DFT results

When C₁₀H₈CdClN₃O₂ (P1̄) is calculated with r2SCAN+rVV10, the d_NN(C–H) is 1.08 angstrom, the d_NN(C–O) is 1.26 angstrom, the d_NN(C–N) is 1.33 angstrom, the d_NN(N–N) is 1.34 angstrom, the d_NN(Cd–N) is 2.30 angstrom and the d_NN(Cd–Cl) is 2.58 angstrom.
We ran r2SCAN+rVV10 on TlEuS₂ (R3̄m) and found that its E_f is -1.44 eV/atom.
We ran r2SCAN+U on CuCrO₃ (P1̄) and found that its mean atomic volume is 10.1 A^3/atom.
We ran r2SCAN+rVV10 on Sr₃GaSb₃ (Cmce) and found that its density of states effective mass for electrons is 0.41 m0, its effective conduction band density of states (300 K) is 6.6e+18 cm^-3, its energy of the next conduction band above the lowest one is 0.27 eV, its effective mass (holes) is 0.48 m0, its hole DOS mass m_dh is 0.58 m0 and its valence-band effective DOS at 300 K is 1.1e+19 cm^-3.
We ran DFT-r2SCAN on ZnAl2S4 (P-42m) and found that its valence-band hole effective mass within the ab plane is 0.86 m0 and its m*_h,∥c is 5.0 m0.
When ZrP2S6 (Fdd2) is calculated with r2SCAN + spin-orbit coupling, the valence-band spin splitting is 4 meV and the spin-splitting energy ΔE (CB) is 0.00 meV.
We ran r2SCAN+rVV10 on Ta2NbSe2S4 (Cm) and found that its occupation n_5d per Ta atom is 3.8, its occupation n_4d per Nb atom is 4.0, its occupation n_4p per Se atom is 4.3, its band center ε_4p − E_F of occupied Se states is -2.84 eV, its occupation n_3p per S atom is 4.4 and its band center ε_3p − E_F of occupied S states is -3.34 eV.
We ran DFT-r2SCAN on ScIrCuIn (F4̄3m) and found that its Re ε_r at 633 nm wavelength is -0.13 and its imaginary dielectric function ε_2(633 nm) is 13.
We ran DFT-r2SCAN on Ca4Ti4GeSi3O20 (P1) and found that its electric field gradient V_zz at Ge is 2.42 ×10²¹ V/m², its asymmetry parameter of the electric field gradient at Ge is 0.45, its magnitude of C_Q(Ge) is 11.5 MHz and its highest-frequency Ge NQR line is 1.88 MHz.
We ran DFT-r2SCAN on Ag3Au2Zn8 (R-3m) and found that its L* (CIELAB colour) is 87, its CIE a* is -1, its colour coordinate b* is 0.00 and its CIELAB chroma C* is 1.
When LiTaFeGe (F4̄3m) is calculated with DFT-r2SCAN, the E_f is -0.18 eV/atom.
When YPtIn (P6̄2m) is calculated with DFT-r2SCAN, the Re ε_r at 633 nm wavelength is 4.1 and the imaginary dielectric function ε_2(633 nm) is 18.